First-principles data

Crystal & Symmetry & Method & Work function [eV] \\
\hline
Rb$_{2}$GeH$_{2}$(0 1 0) surface & P$\bar{1}$ & DFT-r2SCAN & 2.00 \\